Calculations on a regular Si-O bond near the interface of SiO2 on the polar faces of 4H-SiC (1.7 Å into the amorphous SiO2 from interface 1, the Si face, (0001), of 4H-SiC against SiO2, total charge 0, reaction: Si-O + H2 → Si-H + H-O) with HISS + transition-state theory with a kT/h prefactor (remark: one path at one site in one model; not checked against measurements) yield an order of magnitude, log10(k/s⁻¹), of the forward rate with zero-point vibrational energy correction at 125 °C of -28.3, an order of magnitude, log10(k/s⁻¹), of the forward rate with zero-point vibrational energy correction at 400 °C of -11.2, a log10 of the ZPE-corrected reverse rate constant in s⁻¹ at 125 °C of -2.6 and a log10 of the ZPE-corrected reverse rate constant in s⁻¹ at 400 °C of 4.0.